DFT results

## tetragonal SiO2 (silica) (space group P4_2/mnm), rutile-type, pulled along [001] with all other stress components at zero
DFT-r2SCAN results
remark: past the first instability in r2SCAN
d(Si–O) of the most stretched bond at tensile strain ε = 32.5%: 2.114 Å